Calculated properties

When InAl3P3Sb (Pmm2) is calculated with GW (G0W0@PBE), the calculated band gap is 1.5 eV.